## clean Co(0001) vs. amorphous SiO₂ with 4.1 OH/nm², initial uptake of (2,4-dimethylpentadienyl)(ethylcyclopentadienyl)ruthenium with no inhibitor, precursor at 10 Pa
transition-state theory on r2SCAN+rVV10 (no better than guessing on published processes) results
remark: this method missed its lab check on sticking probabilities; first steps on ideal surfaces, not a film's selectivity; one patch of a glass that a learned potential made; the limits are for a further step that takes 1 s or no time; the slab has a lower form; this approach missed its lab check on selectivity; uptake on SiO2 is rough
lower limit of log10 of the uptake rate on Co(0001) over that on SiO2 (150 °C): 0.0
upper limit of log10 of the uptake rate on Co(0001) over that on SiO2 (150 °C): 7.8